crystal; case; functional; remark; result
non-crystalline B74N26 (2.911 g/cm3); -; r2SCAN+rVV10; a learned potential made the glass; "minimum thermal conductivity κ_min at room temperature from the Cahill model 1.9 W m⁻¹ K⁻¹; Cahill-Pohl minimum thermal conductivity at high temperature 4.8 W m⁻¹ K⁻¹; longitudinal sound velocity vl 13.8 km/s; vT 8.45 km/s"
non-crystalline 50.4Ta2O5-49.6HfO2 (mol%); -; r2SCAN+rVV10; a learned potential made the glass; "minimum thermal conductivity κ_min at room temperature from the Cahill model 0.77 W m⁻¹ K⁻¹; Cahill-Pohl minimum thermal conductivity at high temperature 0.83 W m⁻¹ K⁻¹; longitudinal sound velocity vl 4.06 km/s; vT 2.22 km/s"
non-crystalline 33.6Al2O3-26.4Y2O3-40HfO2 (mol%); -; r2SCAN+rVV10; a learned potential made the glass; density ρ 5.73 g/cc
amorphous Al54Si46 oxide; -; r2SCAN+rVV10; "a learned potential made the glass; this method failed its lab check; its conductivities tend to be low"; "thermal conductivity at room temperature from Allen-Feldman theory 1.06 W m⁻¹ K⁻¹; thermal diffusivity α at room temperature 0.518 mm²/s"
non-crystalline Si0.93Ba0.07O0.965N0.643; -; r2SCAN+rVV10; "a learned potential made the glass; this method failed its lab check; its conductivities tend to be low"; κAF(600 K) 1.16 W m⁻¹ K⁻¹
non-crystalline B66Si28O6 (2.515 g/cm3); -; r2SCAN+rVV10; a learned potential made the glass; "elastic modulus 214.421 GPa; average CN 5.037; mean bond length ⟨d⟩ 1.894 angstrom; formation energy per atom 0.062 eV per atom; hydrostatic stress (compression positive) 0.581 GPa"
non-crystalline 57.6Ta2O5-30.5HfO2-11.9Y2O3 (mol%); -; r2SCAN+rVV10; "a learned potential made the glass; this method failed its lab check; its conductivities tend to be low"; κAF(600 K) 0.843 W m⁻¹ K⁻¹
amorphous Ge50Pb36Al14 oxide; -; r2SCAN+rVV10; "a learned potential made the glass; this method failed its lab check; its conductivities tend to be low"; "thermal conductivity at room temperature from Allen-Feldman theory 0.444 W m⁻¹ K⁻¹; thermal diffusivity α at room temperature 0.228 mm²/s"
non-crystalline 88.9ZnO-11.1Al2O3 (mol%); -; r2SCAN+rVV10; a learned potential made the glass; "average Born effective charge of Al 2.67 e; average Born effective charge of O -1.98 e; average Born effective charge of Zn 2.06 e"
non-crystalline 57HfO2-35SiO2-8SrO (mol%); -; r2SCAN+rVV10; a learned potential made the glass; "electronic dielectric constant εel 3.44; static permittivity εs 12.2"
amorphous Si85P15 oxide; -; r2SCAN with HSE06's shift; a learned potential made the glass; "computed Tauc gap 7.955 eV; n (λ = 633 nm) 1.483"
amorphous Si50P26B24 oxide; -; r2SCAN+rVV10; "a learned potential made the glass; the cells have voids"; "isochoric specific heat capacity from harmonic phonons at 500 K 1.00 J/g·K; isochoric specific heat capacity from harmonic phonons at 600 K 1.08 J/g·K"
amorphous Si oxynitride with 67% N; -; r2SCAN+rVV10; a learned potential made the glass; density ρ 2.83 g/cc
amorphous Sb40Se47S13; -; r2SCAN+rVV10; a learned potential made the glass; "electronic dielectric constant εel 10.5; static permittivity εs 36.3"
non-crystalline 44.9Al2O3-34.8HfO2-20.3MgO (mol%); -; r2SCAN+rVV10; a learned potential made the glass; "electronic dielectric constant εel 3.21; static permittivity εs 11.4"
non-crystalline Ge44In11Se27Te18; -; r2SCAN+rVV10; a learned potential made the glass; "isochoric specific heat capacity from harmonic phonons at 500 K 0.276 J/g·K; isochoric specific heat capacity from harmonic phonons at 600 K 0.278 J/g·K"
amorphous In2O3; Fe on In's site; HSE06; "this method missed its lab check; a learned potential made the glass"; "σ of the vertical level E − EV over sites, q = +1 → 0 0.30 eV; σ of the vertical level E − EV over sites, q = -1 → 0 0.46 eV"
non-crystalline 58SiO2-26BaO-16ZrO2 (mol%); -; r2SCAN+rVV10; a learned potential made the glass; "density ρ 3.762 g/cc; elastic modulus 64.630 GPa; cation coordination number (mean) 5.253; mean bond length ⟨d⟩ 2.166 angstrom; formation energy per atom -3.204 eV per atom"
non-crystalline Ge25Sb17As14Se44; -; r2SCAN+rVV10; a learned potential made the glass; "isochoric specific heat capacity from harmonic phonons at 500 K 0.291 J/g·K; isochoric specific heat capacity from harmonic phonons at 600 K 0.293 J/g·K"
non-crystalline 57.8HfO2-35.3ZrO2-7Al2O3 (mol%); -; r²SCAN; a learned potential made the glass; ε(0) 19.369
non-crystalline 66.7HfO2-33.3Ta2O5 (mol%); -; r2SCAN+rVV10; a learned potential made the glass; density ρ 8.71 g/cc
non-crystalline Al28.57Mg14.29O57.14; point defect N_O, average over sites; HSE06; "this method missed its lab check; a learned potential made the glass; only 1 of 6 sites gave a value"; "vertical defect level above Ev, charge state 0 to +1 -0.16 eV; 0 → +1 charge transition level below the conduction band bottom, atoms fixed in the relaxed structure of charge state 0 5.30 eV"
non-crystalline 78TiO2-22HfO2 (mol%); -; r2SCAN+rVV10; a learned potential made the glass; density ρ 5.29 g/cc
a-Zr67W28Al5; -; r²SCAN; "a learned potential made the glass; some cells are partly ordered"; density ρ 9.10 g/cc